| crystal | case | functional | remark | result |
|---|---|---|---|---|
| reaction Zr(MeCp)2* → Zr(MeCp)* + (MeCp)* on Si-terminated ZrSi2(021) (axes c < a < b) | - | RPBE//rev-vdW-DF2 | DFT didn't follow the whole path | activation energy from the adsorbed reactant 1.18 eV |
| the reaction Rh(CH2CHCH2)(CO)2* → Rh(CH2CHCH2)(CO)* + CO* on Al/Rh-terminated RhAl(110) precovered with 2.0 CH3CH(CH2)CH3 per nm² | 1.01 nm² cell | r2SCAN+rVV10//rev-vdW-DF2 | the same calculation in rev-vdW-DF2 missed its lab check on clean surfaces' barriers; the layer rearranges into a higher form than its reference, and a lower one may exist | activation energy from the adsorbed reactant 0.38 eV; saddle-point energy with respect to the gaseous reactant -3.15 eV; transition-state energy relative to that on the clean surface, both referenced to the gas phase -0.09 eV |
| surface reaction Ta(NH₃)I(ads) → Ta(NH₂)(HI)(ads) on N-terminated ε-TaN(101̄1) | - | r2SCAN+rVV10//rev-vdW-DF2 | the same calculation in rev-vdW-DF2 missed its lab check; the path's real top is probably higher; only an estimate, as no saddle converged | activation energy from the adsorbed reactant 1.78 eV |
| elementary step AlH(CH₃)₂* → AlH(CH₃)* + CH₃* on NiAl(110) (Al/Ni termination) precovered with 7.5 Cl per nm² | 0.94 nm² cell | optB88-vdW//rev-vdW-DF2 | the same calculation in rev-vdW-DF2 missed its lab check on clean surfaces' barriers; the layer rearranges into a higher form than its reference, and a lower one may exist | activation energy from the adsorbed reactant 0.38 eV |
| reaction Co(iPr-dad)2* → Co(iPr-dad)* + iPr-dad* on Si-terminated CoSi2(111) precovered with 5.4 Cl per nm² | 1.49 nm² cell, iPr-dad: 1,4-diisopropyl-1,4-diazabutadiene | optB88-vdW//rev-vdW-DF2 | the same calculation in rev-vdW-DF2 missed its lab check on clean surfaces' barriers; DFT didn't follow the whole path | activation energy from the adsorbed reactant 2.02 eV; saddle-point energy with respect to the gaseous reactant -0.65 eV |
| dissociation of Al(CH₃)₃* into Al(CH₃)₂* and CH₃* on the Al-terminated Al₃Ta(110) slab precovered by CH₃O at 8.6 per nm² | 1.4 nm² cell | rev-vdW-DF2 | this method missed its lab check on clean surfaces' barriers; an adsorbed state may be short-lived; the layer has a lower arrangement that the search missed; the saddle has no imaginary mode on a rigid slab; the surface itself rearranges; the layer rearranges into a higher form than its reference, and a lower one may exist; getting through the layer probably has a higher barrier | activation energy from the adsorbed reactant 2.06 eV |
| elementary step SiH₃Cl* → SiH₃* + Cl* on the Ni/Si-terminated NiSi(111) surface precovered by 1.9 acac nm⁻² | 1.54 nm² cell, acac: acetylacetonate | RPBE//rev-vdW-DF2 | getting through the layer probably has a higher barrier; the reactant is unbound in this method, so this means little | activation energy from the adsorbed reactant 0.46 eV |
| reaction WBr₅* → WBr₄* + Br* on Si-terminated tetragonal WSi₂(112) precovered with 4.8 CH₃ per nm² | 1.24 nm² cell | optB88-vdW//rev-vdW-DF2 | the same calculation in rev-vdW-DF2 missed its lab check on clean surfaces' barriers; the surface itself rearranges; the layer rearranges into a higher form than its reference, and a lower one may exist | activation energy from the adsorbed reactant 0.22 eV; transition-state energy relative to that on the clean surface, both referenced to the gas phase 2.74 eV |